[LAK on r²SCAN geometries] amorphous InGaZnO4 (a-InGaZnO4), O atom (bonded to 2 In and 2 Ga; to 2 In and 1 Ga without the defect; 3.98 Å from the defect) at interstitial H (charge -1; as a hydroxyl; nearest metals Ga at 2.4 Å, Zn at 2.6 Å, In at 2.8 Å, Ga at 3.1 Å and Zn at 3.3 Å) (remark: such values missed their lab check; a learned potential made the glass; metals trap two of the electrons, and in HSE06 such forms are almost never as stable as charge +1; includes a lasting rearrangement of the glass): C_Q (e²qQ/h) of ¹⁷O = 2.96 MHz